{"compound": "cation-first MgCdSe₂-on-In₄PAs₃ heterojunction at a strain of +0.5%", "method": "Our DFT code (PBE)", "remark": "positive if it keeps its carrier in the second material", "valence band offset [eV]": 1.29}
{"compound": "cation-first InAs-on-GaInAs₂ heterojunction at a strain of +0.25%", "method": "Our DFT code (r2SCAN)", "remark": "positive if it keeps its carrier in the second material", "valence band offset [eV]": -0.113, "conduction band offset [eV]": -0.0709}
{"compound": "AlIn3As4 on AlGa3Sb4 at +0% strain, cation first", "method": "Our DFT code (PBE)", "remark": "positive if it keeps its carrier in the second material", "valence band offset [eV]": 0.499, "conduction band offset [eV]": -0.672}
{"compound": "cation-first InAs-on-Al₃InSb₄ heterojunction at a strain of −1%", "method": "VASP (PBE)", "remark": "positive if it keeps its carrier in the second material", "valence band offset [eV]": 0.200, "conduction band offset [eV]": -1.41}
{"compound": "cation-first GaP-on-Si₇Ge heterojunction at a strain of +1%", "method": "Our DFT code (r2SCAN)", "remark": "positive if it keeps its carrier in the second material", "valence band offset [eV]": 0.753, "conduction band offset [eV]": 0.332}
{"compound": "GaInPAs on Ge at +1% strain, cation first, with Ga–Sn pairs", "method": "VASP (LAK)", "remark": "positive if it keeps its carrier in the second material", "valence band offset [eV]": 1.21, "conduction band offset [eV]": -0.399}
{"compound": "cation-first AlGaIn₂As₄-on-AlGa₃As₂Sb₂ heterojunction at a strain of +0.25%", "method": "Our DFT code (LDA)", "remark": "positive if it keeps its carrier in the second material", "valence band offset [eV]": 0.322, "conduction band offset [eV]": -0.187}
{"compound": "cation-first Al₃InP₃As-on-Si₂Ge₅Sn heterojunction at a strain of −1.6%", "method": "Our DFT code (r2SCAN)", "remark": "positive if it keeps its carrier in the second material", "valence band offset [eV]": 1.39}
{"compound": "cation-first GaIn₃As₄-on-Ga₃InAs₄ heterojunction at a strain of +0.8%", "method": "HSE06 with PBE spin-orbit shift and PBE potential alignment", "remark": "positive if it keeps its carrier in the second material", "valence band offset [eV]": -0.0969, "conduction band offset [eV]": -0.167}
{"compound": "cation-first AlInAs₂-on-GaInAs₂ heterojunction at a strain of +0%", "method": "Our DFT code (LDA)", "remark": "positive if it keeps its carrier in the second material", "valence band offset [eV]": 0.216, "conduction band offset [eV]": 0.599}
{"compound": "cation-first AlGaAs₂-on-GaAs heterojunction at a strain of +0%", "method": "HSE06 with PBE spin-orbit shift and PBE potential alignment", "remark": "positive if it keeps its carrier in the second material", "valence band offset [eV]": 0.268, "conduction band offset [eV]": 0.217}
{"compound": "cation-first GaIn₃As₄-on-GaInAs₂ heterojunction at a strain of −1.2%", "method": "VASP (PBE)", "remark": "positive if it keeps its carrier in the second material", "valence band offset [eV]": -0.0432, "conduction band offset [eV]": -0.0625}
{"compound": "AlInP₂/Ga₃InAs₄ (ε = −0.6%, cation-first stacking, Si–Si pairs)", "method": "VASP (LAK)", "remark": "positive if it keeps its carrier in the second material", "valence band offset [eV]": 1.15, "conduction band offset [eV]": 0.0791}
{"compound": "cation-first Ga₂AsSb-on-GaInAs₂ heterojunction at a strain of +2.5%", "method": "VASP (PBE)", "remark": "positive if it keeps its carrier in the second material", "valence band offset [eV]": -0.253, "conduction band offset [eV]": 0.204}
{"compound": "In4P3As on GaInAs2 at +0.25% strain, cation first", "method": "Our DFT code (PBE)", "remark": "positive if it keeps its carrier in the second material", "valence band offset [eV]": 0.284, "conduction band offset [eV]": 0.293}
{"compound": "cation-first AlSb-on-In₂PAs heterojunction at a strain of −1%", "method": "Our DFT code (LDA)", "remark": "positive if it keeps its carrier in the second material", "valence band offset [eV]": -0.480, "conduction band offset [eV]": 1.20}
{"compound": "cation-first InAs-on-AlGaSb₂ heterojunction at a strain of +0.25%", "method": "VASP (LAK)", "remark": "positive if it keeps its carrier in the second material", "valence band offset [eV]": 0.403, "conduction band offset [eV]": -0.719}
{"compound": "AlGaP2 on SiGe at −2% strain, cation first", "method": "HSE06 with PBE spin-orbit shift and PBE potential alignment", "remark": "positive if it keeps its carrier in the second material", "valence band offset [eV]": 1.46, "conduction band offset [eV]": 0.0306}
{"compound": "cation-first Al₄PAs₃-on-SiGe₃ heterojunction at a strain of +0%", "method": "Our DFT code (r2SCAN)", "remark": "positive if it keeps its carrier in the second material", "valence band offset [eV]": 1.23, "conduction band offset [eV]": -0.104}
{"compound": "cation-first GaIn₃As₄-on-Ga₂AsSb heterojunction at a strain of +0.5%", "method": "Our DFT code (r2SCAN)", "remark": "positive if it keeps its carrier in the second material", "valence band offset [eV]": 0.371, "conduction band offset [eV]": -0.272}
{"compound": "anion-initiated MgCdSe₂ on In₂PAs under +0.5% strain", "method": "Our DFT code (r2SCAN)", "remark": "positive if it keeps its carrier in the second material", "valence band offset [eV]": 0.671, "conduction band offset [eV]": 0.830}
{"compound": "cation-first Al₃GaAsSb₃-on-In₂PAs heterojunction at a strain of +0.3%", "method": "HSE06 with PBE spin-orbit shift and PBE potential alignment", "remark": "positive if it keeps its carrier in the second material", "valence band offset [eV]": -0.364, "conduction band offset [eV]": 0.378}
{"compound": "Ga3InP4 on GaAs at −0.25% strain, cation first", "method": "VASP (PBE)", "remark": "positive if it keeps its carrier in the second material", "valence band offset [eV]": 0.338, "conduction band offset [eV]": 0.295}
{"compound": "cation-first AlSb-on-GaSb heterojunction at a strain of +0.9%", "method": "Our DFT code (LDA)", "remark": "positive if it keeps its carrier in the second material", "valence band offset [eV]": 0.425, "conduction band offset [eV]": 1.00}
{"compound": "cation-first Al₃InAs₂Sb₂-on-GaIn₃As₄ heterojunction at a strain of +0%", "method": "VASP (LAK)", "remark": "positive if it keeps its carrier in the second material", "valence band offset [eV]": -0.158, "conduction band offset [eV]": 0.607}
{"compound": "ZnTe on GaInAs2 at +0.25% strain, cation first", "method": "Our DFT code (r2SCAN)", "remark": "positive if it keeps its carrier in the second material", "valence band offset [eV]": 0.220, "conduction band offset [eV]": 1.20}
{"compound": "cation-first Al₃GaAs₄-on-GaAs heterojunction at a strain of +0%", "method": "Our DFT code (r2SCAN)", "remark": "positive if it keeps its carrier in the second material", "valence band offset [eV]": 0.346, "conduction band offset [eV]": 0.208}
{"compound": "anion-initiated In₄PAs₃ on InAs under −1% strain", "method": "Our DFT code (r2SCAN)", "remark": "positive if it keeps its carrier in the second material", "valence band offset [eV]": 0.0986, "conduction band offset [eV]": 0.134}
{"compound": "germanium on germanium strained by +2.1% and incorporating arsenic–gallium pairs", "method": "HSE06 with PBE spin-orbit shift and PBE potential alignment", "remark": "positive if it keeps its carrier in the second material", "valence band offset [eV]": -0.373, "conduction band offset [eV]": 0.373}
{"compound": "cation-first MgCd₃SSe₃-on-GaIn₃As₄ heterojunction at a strain of +0%", "method": "HSE06 with PBE spin-orbit shift and PBE potential alignment", "remark": "positive if it keeps its carrier in the second material", "valence band offset [eV]": 1.53, "conduction band offset [eV]": 0.0643}
{"compound": "AlSb/GaSb (ε = +0%, cation-first stacking, Ge–Ge pairs)", "method": "VASP (PBE)", "remark": "positive if it keeps its carrier in the second material", "valence band offset [eV]": 0.762, "conduction band offset [eV]": 0.341}
{"compound": "cation-first AlAs-on-GaAs heterojunction at a strain of −0.4%", "method": "HSE06 with PBE spin-orbit shift and PBE potential alignment", "remark": "positive if it keeps its carrier in the second material", "valence band offset [eV]": 0.527, "conduction band offset [eV]": 0.109}